Computed values

## ferroelectric lithium tantalate (R3c, rhombohedral), (11-20) face, 10.3 Å thick
GGA-PBEsol results
surface energy: 1.33 J/m²

## ordered In0.2Ga0.8Sb (R3m, rhombohedral), (11-20) face, 8.8 Å thick
RPBE results
remark: doubtful: it includes the strain energy of another functional's geometry
surface energy: 0.31 J/m²

## ferroelectric orthorhombic hafnia, (010) face, 10.0 Å thick
revPBE results
ionization energy: 7.02 eV

## PbSn2Ge3Se6, 2D sheet
GGA-PBE results
energy of mixing from SnGeSe2 and PbGeSe2 as such sheets: -0.389 meV/atom

## vanadium disulfide (P-3m1, trigonal), 2D sheet, 1L
PBE+D3(BJ) results
cleavage energy: 0.62 J/m²

## zincblende boron nitride, (110) face, 19.1 Å thick
PET-OMAD-S (machine-learned potential) results
surface energy: 3.05 J/m²

## NbMoS4 (Cm)
PBE+D3(BJ) results
remark: doubtful
density of states within about 0.4 eV of the Fermi level: 0.439 states/eV per atom

## ordered Hf0.25Zr0.25Ti0.5O2 (P2, monoclinic)
MACE-MPA-0 (machine-learned potential) results
volume: 13.2 Å³ per atom

## rhombohedral ZnIn2S4 (R3m), sheet, 1 layer
PBE+D3(BJ) results
remark: doubtful
work function: 4.08 eV

## MoTi (Cmmm, orthorhombic), (100) face, 6.3 Å thick
EAM (force field) results
surface energy: 2.02 J/m²

## molybdenum sulfide selenide (P-3m1, trigonal), Sb on the S site (SbS) (site 1 of 2), 1 in every 12 substituted
SCAN results
remark: doubtful: it includes the strain energy of another functional's geometry
substitution energy: 2.41 eV

## Zn4Mg2S5Se (P3m1, trigonal), Cl on the S site (ClS) (site 5 of 5), 1 in every 15 substituted
vdW-DF2 results
theoretical widest gap near the Fermi level: 1.879 eV
theoretical gap between filled and empty levels: 0.000 eV

## IrRhO4 (Cmmm, orthorhombic), neutral N interstitial defect (N_i), 24 atoms/cell
GGA-PBE results
density of states within about 0.4 eV of the Fermi level: 0.466 states/eV per atom

## PtK2Si2 (P-3m1, trigonal), (11-20) face, 11.5 Å thick
HSE results
remark: doubtful: the cells may differ in a second way, such as a distortion that only some of them made, so their differences needn't come from the stated change
theoretical band gap: 0.21 eV

## ordered AlP0.75As0.25 (R3m, rhombohedral), (11-20) face, 9.8 Å thick
HSE06+D3(BJ) results
ionization energy: 6.04 eV

## CuAl5 (Cmmm), (100) surface, 5.9 Å film
LDA results
density of states within about 0.2 eV of the Fermi level: 0.438 states/eV per atom

## ordered W0.75Mo0.25Se2 (Pmm2, orthorhombic)
PBE+D3(BJ) results
theoretical widest gap near the Fermi level: 0.809 eV
theoretical gap between filled and empty levels: 0.809 eV

## cubic spinel germanium nitride, Al on the Ge site (AlGe) (4-fold site), 1 in every 12 substituted
LDA results
lattice constant a: 8.184 Å
mean distance from the doped site to its 4 nearest neighbours: 1.897 Å
change in volume per atom: 0.317 %

## rock-salt NaBr (Fm-3m)
r²SCAN results
theoretical smallest direct gap: 4.982 eV
experimental value: band gap 7.5 eV (NaCl structure)

## ZrTiCN (P4/mmm, tetragonal), (110) face, 4.5 Å thick
GGA-PBEsol results
work function: 2.87 eV

## ordered Ge0.9Si0.1 (R3m, rhombohedral)
GGA-PBE results
theoretical gap between filled and empty levels: 0.139 eV

## PdCo (R-3m, rhombohedral), (11-20) face, 8.0 Å thick
WC results
magnetic moment: 1.14 μB per atom

## ordered In0.25Ga0.75Se0.5S0.5 (P3m1, trigonal), Cl on the S site (ClS) (next to 3 In), 1 in every 8 substituted
PBE+D3(BJ) results
remark: doubtful: the moment doesn't fit the electron count, so bands are partly filled on this k-mesh
net spin moment of the cell: 0.670 μB
largest spin moment on one atom: 0.044 μB

## Al10MoTi (P312, trigonal), neutral Ti-on-Al antisite (TiAl) (site 4 of 5), 36 atoms/cell
GGA-PBEsol results
density of states within about 0.4 eV of the Fermi level: 0.474 states/eV per atom